At the DFT-PBE level, LaAlTa2O8 (space group P2) shows a minimum optical phonon frequency ω_min at the Γ point (imaginary modes negative) of 50.79 cm^-1.